RPBE gives Ag at the (11-23)[1-100] symmetric tilt grain boundary of hcp Ru (solute coverage of one atom per 0.83 nm²) (remark: the same calculation in r2SCAN missed its lab check) a minimum segregation energy over all sites, relative to a substitutional site in bulk Ru (negative if bound) of -1.19 eV.